Calculated properties

IrSi (Pnma), interstitial I, another low site, I takes a site of Si and pushes that atom out, I next to 6 Ir and 3 Si, host Si displaced off the lattice sites, 0.13 Å from the nearest ideal Si site by r2SCAN (remark: not checked against measurements; the lowest interstitial has a host atom off its site, which may take a high barrier to reach; the small cell strains the interstitial, raising its energy) -> relative energy (above r2SCAN's most stable site, which has I next to 6 Ir and 3 Si, host Si displaced off the lattice sites; without zero-point energy) 0.10 eV
amorphous In-Ga oxide (In:Ga = 2:1), O atom (bonded to 2 In and 1 Ga; to 2 In and 2 Ga without the defect; 3.64 Å from the defect) at an O vacancy holding one H (charge -1; as H on metal; the missing O was bonded to 2 In and 2 Ga; nearest metals In at 1.9 Å, Ga at 2.1 Å, In at 2.2 Å, Ga at 2.3 Å and Ga at 3.4 Å) by r2SCAN (remark: not checked against measurements; a learned potential made the glass; it may ionize in a larger cell; metals trap two of the electrons, and in HSE06 such forms are almost never as stable as charge +1; includes a lasting rearrangement of the glass; without the cell's charged background, about 0.2 eV higher per unit of positive charge; with the core hole its sign may differ) -> initial-state O 1s binding-energy shift (relative to its element's mean in the defect-free film) 0.15 eV, initial-state O 1s binding-energy shift (relative to the same atom without the defect) -0.46 eV
HCl* → Cl* + H* on Cl-precovered Ir(111) (7.8 Cl atoms/nm²), A = 1.03 nm² by RPBE//rev-vdW-DF2 (remark: not checked against measurements; the search may have missed a lower arrangement of the layer) -> reaction energy (each species adsorbed separately) 0.58 eV
the reactant complex of the gas-phase protolysis RhF6 + CH3CH(CH3)OH → Rh(CH3CH(CH3)O)F5 + HF, quartet by PW6B95-D3(BJ)//ωB97X-D3(BJ) (remark: not checked against measurements) -> enthalpy at 298 K relative to the separated reactants -143.1 kJ/mol
Si(100)-(2×1):H, one H per surface dimer atom, reaction Si-H* + SbCl3 → Si-SbCl2* + HCl (ligand exchange on a hydrogen-ended surface), surface supercell of 1.18 nm² by RPBE//r2SCAN+rVV10 (remark: not checked against measurements) -> adsorption energy before reaction (negative if bound) 0.30 eV, reaction energy (from the separated reactants to the separated products) 0.74 eV, reaction energy (from the separated reactants to the adsorbed products, before desorption) 0.87 eV, desorption energy of the gaseous product -0.13 eV
the gas-phase ligand exchange TiBr4 + Ga(CH3)3 → Ti(CH3)Br3 + Ga(CH3)2Br by transition-state theory with Eckart tunneling on ωB97M-V//ωB97X-D3(BJ) (remark: not checked against measurements) -> log10 of the rate constant in cm³ molecule⁻¹ s⁻¹ (100 °C, high-pressure limit) -17.6, log10 of the rate constant in cm³ molecule⁻¹ s⁻¹ (200 °C, high-pressure limit) -17.1, log10 of the rate constant in cm³ molecule⁻¹ s⁻¹ (300 °C, high-pressure limit) -16.8, log10 of the rate constant in cm³ molecule⁻¹ s⁻¹ (400 °C, high-pressure limit) -16.5
hafnium(IV) oxide (Pca21), O-site N complexed with H in an interstitial position (N_{O}–H_{i}), charge +1, spin 1/2, on the O site with 3 Hf at a mean 2.10 Å, about C1 symmetry, nucleus: Hf with 6 O at 2.05 to 2.20 Å, 1 N at 2.13 Å and 1 H at 2.56 Å, 2.13 Å from the atom with the most spin by HSE06 (remark: this charge is never the stable one; the electron may be partly the host's own) -> net spin on the atom (in its Voronoi cell) -0.006 electrons, net s spin on the atom (in its PAW sphere) -0.001 electrons, net d spin on the atom (in its PAW sphere) -0.005 electrons
gaseous Zn(EtCp), name: (ethylcyclopentadienyl)zinc by binary-encounter-Bethe (BEB) theory on G0W0 levels//ωB97X-D3(BJ) (remark: not checked against measurements) -> total electron-impact ionization cross section at 50 eV 19.8 Å², total electron-impact ionization cross section at 70 eV 20.8 Å², total electron-impact ionization cross section at 100 eV 20.3 Å², total electron-impact ionization cross section at 200 eV 16.5 Å², total electron-impact ionization cross section at 500 eV 10.0 Å², total electron-impact ionization cross section at 1000 eV 6.21 Å²
rhenium (P63/mmc), free-standing 0.89 nm thick (0001) film, 4-atomic-layer-thick film by RPBE on rescaled r2SCAN geometries (remark: not checked against measurements) -> excess energy over the bulk crystal (0 K) 0.492 eV/atom, excess energy per nominal surface area (0 K) 2.35 J/m²
C vacancy with added 4 H near the interface of SiO2 on the polar faces of 4H-SiC, 4H-SiC(0001) Si-face/SiO2, interface no. 1, 3.8 Å on the semiconductor side by r2SCAN (remark: one site in one model; the same calculation in HSE06 missed its lab check) -> transition level above valence band of 4H-SiC (+2/0) 0.17 eV
SiOₓ glass (x = 1.5, simulated as Si44O66), one N2 molecule, energetically preferred site in one glass model, centered 3.02 Å from the nearest atom of the unperturbed network, closest approach N–O at 2.94 Å by r2SCAN on r2SCAN+rVV10 geometries (remark: not checked against measurements; the glass is a bond-switching model) -> solution energy (from the free gas, negative if bound) -0.01 eV
4H-SiC (P63mc), Ti on Si's site next to a vacancy of C, 4H polytype, charge -2, on the C site with 4 Si at 1.88 to 1.90 Å and the Si site with 4 C at 1.88 to 1.89 Å by r2SCAN (remark: such values missed their lab check; the frozen core may make Si's shifts 10 to 20% too large) -> initial-state Si 2p binding-energy shift from the perfect crystal (mean over 3 atoms 2.1 Å from the defect's centre) -1.25 eV, initial-state Si 2p binding-energy shift from the perfect crystal (mean over 2 atoms 3.3 Å from the defect's centre, the lower in value of 2 sorts there) -0.87 eV, initial-state Si 2p binding-energy shift from the perfect crystal (mean over 2 atoms 3.3 Å from the defect's centre, the higher in value of 2 sorts there) -0.78 eV
α-cristobalite SiO2(101) with 4.9 single silanols per nm², reaction Zn-O-H* + SiH(NMe2)3 → Zn-O-SiH(NMe2)2* + HNMe2 (next cycle's ligand exchange; following O-H* + ZnMe2 → O-ZnMe* + CH4 and then O-ZnMe* + H2O → O-Zn(OH)* + CH4; the grafted Zn is bonded to one O and one OH of the surface), 1.63 nm² cell by HSE06-D3(BJ)//r2SCAN+rVV10 (remark: not checked against measurements; includes a rearrangement of the surface; other bonds change too; the reference surface relaxed to a lower form) -> adsorption energy before reaction (negative if bound) -1.01 eV
zinc-blende InP (F-43m), Si on In's site next to a vacancy of P, charge 0, atom: In with 3 P at 2.61 to 2.68 Å and 1 In at 3.04 Å, 2.0 Å from the defect by r2SCAN (remark: the vacancy's electrons may be shared out unevenly) -> Bader charge of In (ground state) 0.60 e, change in the Bader charge of In (from the perfect crystal) -0.22 e
reactant complex for gas-phase abstraction from Al(CH3)2Cl by atomic oxygen to give Al(CH2)(CH3)Cl and OH, triplet spin state by ωB97X-D3(BJ) -> C-H distance (bond that the reaction breaks) 1.09 Å, C-H Mayer bond order (bond that the reaction breaks) 0.94, O-H distance (bond that the reaction forms) 3.03 Å, O-H Mayer bond order (bond that the reaction forms) 0.00
metallic silver (Fm-3m), Sc on Ag's site at the 1/2⟨110⟩ edge dislocation, 1/2⟨110⟩(111) slip system, dislocation line along ⟨112⟩, one defect every 9.9 Å along the dislocation by PBEsol -> distance from Sc to its nearest atom (at the core) 2.81 Å, Löwdin charge of Sc (at the core) 0.18 e, distance of its best site from the core's centre 4.8 Å, excess Voronoi volume of its best site in the clean core 5.6 %